Computed values

## CePm₂SmN₄ [P2/m, #10]
r2SCAN results
net moment without the 4f moments of Pm and Sm: 0.48 μB per formula unit
magnetisation without the 4f moments of Pm and Sm: 0.043 T
spin polarisation at Fermi level percent without the 4f moments of Pm and Sm: 71